Calculated properties

* BaCa2PBi (No. 99): DFT-HSE06 enthalpy of formation -1.11 eV/atom
* Sn3VS5Se3 (No. 6): DFT-HSE06 (remark: doubtful: it includes the strain energy of another functional's geometry) enthalpy of formation -0.46 eV/atom
* ZrHf2Mg3O9 (No. 65): DFT-HSE06 enthalpy of formation -2.70 eV/atom
* La2Si2Te (No. 166): DFT-HSE06 enthalpy of formation -1.22 eV/atom
* CaLa2InN (P4/mmm): PET-OMat-S (machine-learned potential) enthalpy of formation -0.88 eV/atom
* GaNaSi (No. 194): DFT-HSE06 enthalpy of formation -0.08 eV/atom
* CdWN2 (P63mc): DFT-r2SCAN enthalpy of formation -0.20 eV/atom
* Sc2LaBr3At6 (No. 8): HSE06+D3(BJ) enthalpy of formation -1.61 eV/atom
* Bi2Na (No. 227): MACE-MPA-0 (machine-learned potential) enthalpy of formation -0.12 eV/atom
* Y2Ir2Ag (Immm): DFT (LDA) (remark: doubtful: it includes the strain energy of another functional's geometry) enthalpy of formation -0.59 eV/atom
* KSnSe3 (P-1): DFT-r2SCAN enthalpy of formation -0.76 eV/atom
* Ga6La (No. 123): r2SCAN+SOC enthalpy of formation -0.41 eV/atom
* Ga2InSe2 (No. 160): DFT (LDA) enthalpy of formation -0.35 eV/atom
* ordered Ba0.5Ca0.5Ag2Si2 (No. 65): SCAN (remark: doubtful: it includes the strain energy of another functional's geometry) enthalpy of formation -0.26 eV/atom
* Sn2ZnPb3S6 (No. 12): MS1 (remark: doubtful: it includes the strain energy of another functional's geometry) enthalpy of formation -0.40 eV/atom
* ordered Ga0.25Al0.75P0.5As0.5 (No. 160): SevenNet-0 (machine-learned potential) enthalpy of formation -0.52 eV/atom
* ZrTi3N2 (Amm2): PET-MAD-S 1.6 (machine-learned potential) enthalpy of formation -1.43 eV/atom
* TiGeAs (No. 107): optB88-vdW enthalpy of formation -0.39 eV/atom
* Sn5SiC6 (No. 8): DFT-r2SCAN enthalpy of formation 0.83 eV/atom
* FeTi2Hf (No. 71): AM05 (remark: doubtful: it includes the strain energy of another functional's geometry) enthalpy of formation -0.19 eV/atom
* Ge2SSe2Te (P3m1): RPA@r2SCAN enthalpy of formation -0.08 eV/atom
* In2SSe2 (No. 44): DFT-PBEsol enthalpy of formation -0.49 eV/atom
* FeB-type zirconium monosilicide: PBEsol+SOC (remark: doubtful: it includes the strain energy of another functional's geometry) enthalpy of formation -1.02 eV/atom; vs measured: formation enthalpy -37 kcal/mol (FeB type, 298 K)
* Bi6Sn4AuAg (No. 1): r2SCAN+rVV10 enthalpy of formation 0.16 eV/atom
* SnPb4S5 (No. 139): revTPSS (remark: doubtful: it includes the strain energy of another functional's geometry) enthalpy of formation -0.54 eV/atom
* CdPd2Ti (No. 123): PET-OMAD-S (machine-learned potential) enthalpy of formation -0.54 eV/atom
* Pt3NiCo5 (No. 157): DFT-r2SCAN enthalpy of formation -0.02 eV/atom
* ordered Cu2Si0.5Ge0.5Te3 (No. 8): SevenNet-0 (machine-learned potential) enthalpy of formation -0.12 eV/atom
* ordered Mg0.2Zn0.8S0.2Se0.8 (No. 160): vdW-DF2 enthalpy of formation -0.92 eV/atom
* Zn4AsPN6 (No. 8): r2SCAN+D4 enthalpy of formation -0.38 eV/atom
* InYCO (No. 186): DFT (LDA) enthalpy of formation -1.25 eV/atom
* ordered Ba0.5Ca0.5Se (No. 194): DFT (LDA) (remark: doubtful: it includes the strain energy of another functional's geometry) enthalpy of formation -2.02 eV/atom